Calculated properties

HSE06 hybrid DFT gives Li_Zn in indium gallium zinc oxide in P2/m (Ga and Zn ordered in rows, charge 0, spin 1/2, about C1 symmetry, nucleus: Ga with 5 O at 1.87 to 2.12 Å, 1.91 Å from the atom with the most spin) (remark: the isotropic part lacks core polarization) an isotropic hf interaction constant a of ⁶⁹Ga of -82.6 MHz and a b(⁶⁹Ga) (axial hf term, A∥ = a + 2b) of -1.11 MHz.
r2SCAN+rVV10 gives a C atom (in C9H24N3Zr; bonded to 3 H and N; 3.9 Å above the adsorbate-free surface's top heavy atom; one of 2 alike) of the adsorbed product of the step O-H* + Zr(NEtMe)4 → O-Zr(NEtMe)3* + HNEtMe on (101) face of alpha-cristobalite SiO2 carrying 4.9 hydroxyls per square nanometre as single silanols (coverage 0.61 × 10¹⁴ cm⁻²) (remark: the product may have lower forms) a shortest C-H bond distance of 1.09 Å, a maximum bond distance r_max(C–H) of 1.10 Å and a carbon–nitrogen bond length of 1.45 Å.
RPBE-D3//r2SCAN+rVV10 predicts that SiH2I2 on a clean silicon (100) surface, p(2×2) reconstruction with asymmetric (buckled) dimers (molecularly adsorbed at 0.85 per nm²) (remark: the same calculation in r2SCAN+rVV10 missed its lab check; at best metastable, as a reacted form is lower in r2SCAN+rVV10) has an adsorption energy, negative when adsorption is favourable of -0.73 eV.
optB88-vdW//r2SCAN+rVV10 gives an inhibitor layer of 3-hexyne (bound by hexyne + H* → C6H11*) on a-HfO2 (6.7 OH/nm²) (1.19 nm² of surface per supercell) (remark: r2SCAN+rVV10 missed its lab check on layers' densities and losses; one patch of a glass that a learned potential made; this layer may not form) a reaction energy per added molecule from 0 to 0.8 per nm² of -1.89 eV, a reaction energy per added molecule from 0.8 to 1.7 per nm² of -1.85 eV, a reaction energy per added molecule from 1.7 to 2.5 per nm² of -1.81 eV and a reaction energy per added molecule from 2.5 to 3.3 per nm² of -1.27 eV.
optB88-vdW//r2SCAN+rVV10 predicts that an inhibitor layer of pivalic acid (bound by tBuCOOH → C5H9O2* + ½ H2) on pristine Ru(0001) (1.57 nm² of surface per supercell) (remark: r2SCAN+rVV10 missed its lab check on layers' densities and losses) has a reaction energy per added molecule from 0 to 0.6 per nm² of -1.61 eV, a reaction energy per added molecule from 0.6 to 1.3 per nm² of -1.67 eV, a reaction energy per added molecule from 1.3 to 1.9 per nm² of -1.68 eV, a reaction energy per added molecule from 1.9 to 2.5 per nm² of -1.70 eV, a reaction energy per added molecule from 2.5 to 3.2 per nm² of -1.57 eV and a reaction energy per added molecule from 3.2 to 3.8 per nm² of -0.77 eV.